Calculated properties

dehydrated amorphous SiO₂ with strained, exposed Si sites and 1.4 free OH/nm², O atom (bonded to H and C) of intact adsorbed HCOOH, adsorbate coverage of 0.69 per nm² | r2SCAN ΔSCF on r2SCAN+rVV10 geometries (remark: its lab check passed, but had no case like this; one small patch, and a learned potential made the glass; the surface is metastable, as it has a lower form; at best metastable, as a reacted form is lower) | initial-state component of the O 1s binding energy shift with respect to the substrate line: 3.72 eV